Computed values

At the ωB97X-D3(BJ) level, the gas-phase conversion of Ga(CH$_3$)F$_2$ to GaF$_3$ via protonolysis by HF with release of CH$_4$ shows a reaction entropy at 298 K and 1 bar of -20.0 J/(mol K) and a zero-point contribution to the reaction enthalpy of 4.1 kJ/mol. According to a mean-field microkinetic model on RPBE//rev-vdW-DF2 (worse than guessing on published processes), a thermal ALD recipe for NiSi$_2$ that doses cyclopentadienyl allyl nickel and then SiH$_3$Cl onto the Si-terminated NiSi$_2$(111) substrate (doses: 10 Pa for 2 s then 100 Pa for 10 s, with 5 s purges) (remark: this model missed its lab check; growth from the precursor alone may be false; the model has no sink for the precursor's carbon, so any that stays limits growth; some by-products' volatility is assumed; saturation is unsure, as dense layers rebuild the surface; no growth of NiSi2, with solid C favoured; that may be false, as this functional puts deposition too far uphill) has a net Ni growth per cycle (200 °C) of 0.0066 atoms/nm², a net Si growth per cycle (200 °C) of 0.00 atoms/nm², a net Ni growth per cycle (300 °C) of 0.00 atoms/nm² and a net Si growth per cycle (300 °C) of 0.00 atoms/nm².